First-principles data

r2SCAN+rVV10 gives Ra5Se4S (Immm) a sulfur electric field gradient (Vzz) of 0.57 ×10²¹ V/m², an EFG asymmetry (S) of 0.78, a size of the S NMR quadrupolar coupling CQ of 0.963 MHz and a highest zero-field quadrupole resonance frequency of the S nuclei of 0.528 MHz.
DFT (r2SCAN) gives Ca1 Fe1 Ni1 P2 (I-4m2) a calcium electric field gradient (Vzz) of -0.73 ×10²¹ V/m², an EFG asymmetry (Ca) of 0.04, a size of the Ca NMR quadrupolar coupling CQ of 0.721 MHz, a highest zero-field quadrupole resonance frequency of the Ca nuclei of 0.154 MHz, an iron electric field gradient (Vzz) of 2.87 ×10²¹ V/m² and an EFG asymmetry (Fe) of 0.17.